Computed values

At the transition-state theory on r2SCAN+rVV10 level, the reaction C4H9S* → C4H8 + S* + H* at a full inhibitor layer of butanethiol (bound by BuSH + OH* → C4H9S* + H2O; 3.8 per nm²) on disordered RuO2 layer on Ru(0001), with 3.8 OH per nm² (a model of ruthenium's native oxide) (1.57 nm² cell) (remark: this method missed its lab check on layers' densities and losses; its electronic state is in doubt; one patch of a glass that a learned potential made; the loss may only thin the layer) shows a base-10 logarithm of the per-site net rate in s⁻¹ at 150 °C, assuming no competing reactions of -4.0, a base-10 logarithm of the per-site net rate in s⁻¹ at 250 °C, assuming no competing reactions of -0.7, a base-10 logarithm of the per-site net rate in s⁻¹ at 350 °C, assuming no competing reactions of 1.5 and a base-10 logarithm of the per-site net rate in s⁻¹ at 450 °C, assuming no competing reactions of 3.2.
According to transition-state theory on rev-vdW-DF2//r2SCAN+rVV10, the reaction CH3SO3* → CH3* + SO2* + O* at a full inhibitor layer of methanesulfonic acid (bound by MeSO3H → CH3SO3* + ½ H2; 6.1 per nm²) on clean tungsten (110) surface (supercell area of 1.48 nm²) (remark: r2SCAN+rVV10 missed its lab check on layers' densities and losses; faster ways of decomposing weren't searched; other bonds change too; the product can fall back, so it assumes a further step that takes 1 s; the products may lie far above their lowest places; with estimated vibrations) has a base-10 logarithm of the per-site net rate in s⁻¹ at 150 °C, assuming no competing reactions of -9.2, a base-10 logarithm of the per-site net rate in s⁻¹ at 250 °C, assuming no competing reactions of -7.4, a base-10 logarithm of the per-site net rate in s⁻¹ at 350 °C, assuming no competing reactions of -6.1 and a base-10 logarithm of the per-site net rate in s⁻¹ at 450 °C, assuming no competing reactions of -5.2.
At the transition-state theory on rev-vdW-DF2//r2SCAN+rVV10 level, the reaction [C2H3O2]* + Ru(PhEt)(Et-chd) → [C2H3O2]Ru(PhEt)* + Et-chd (Ru(PhEt)(Et-chd) = (1-ethyl-1,4-cyclohexadiene)(ethylbenzene)ruthenium) at a full inhibitor layer of acetic acid (bound by AcOH → C2H3O2* + ½ H2; 6.7 per nm²) on bare Cu(111) (1.48 nm² cell, gas at 10 Pa) (remark: not checked against measurements; from a constrained structure, not a true saddle; the true top may be higher; with estimated vibrations) shows a base-10 logarithm of the per-site net rate in s⁻¹ at 150 °C, assuming no competing reactions of -19.0, a base-10 logarithm of the per-site net rate in s⁻¹ at 250 °C, assuming no competing reactions of -15.2 and a base-10 logarithm of the per-site net rate in s⁻¹ at 350 °C, assuming no competing reactions of -12.7.
According to transition-state theory on HSE06-D3(BJ)//r2SCAN+rVV10, the reaction Si-H* + RuCp2 → Si-Ru(C5H5)* + CpH (RuCp2 = bis(cyclopentadienyl)ruthenium) on (101) face of α-cristobalite (SiO<sub>2</sub>) bearing 4.9 silicon–hydrogen bonds per square nanometer (1.63 nm² supercell, gas pressure 10 Pa) (remark: r2SCAN+rVV10 missed its lab check on sticking probabilities) has a base-10 logarithm of the per-site net rate in s⁻¹ at 150 °C, assuming no competing reactions of -23.7, a base-10 logarithm of the per-site net rate in s⁻¹ at 250 °C, assuming no competing reactions of -18.3, a base-10 logarithm of the per-site net rate in s⁻¹ at 350 °C, assuming no competing reactions of -14.9 and a base-10 logarithm of the per-site net rate in s⁻¹ at 450 °C, assuming no competing reactions of -12.5.